compound; system; method; remark; result
V_O with added H near the a-HfO2/a-SiO2 interface (model 2); 0.3 Å into the amorphous HfO2 from interface 1; r2SCAN meta-GGA; "one site in one model; a metastable level in HSE06; the same calculation in HSE06 missed its lab check"; transition level above valence band of amorphous HfO2 (0/-1) 3.15 eV
oxygen vacancy near the a-HfO2/a-Al2O3 interface; 4.1 Å into the amorphous HfO2 from interface 1, at a site bonded to 3 Hf; r2SCAN meta-GGA; "one site in one model; not converged with the cell's size; a lower structure may be missing; the same calculation in HSE06 missed its lab check"; transition level above valence band of amorphous HfO2 (+2/+1) 2.53 eV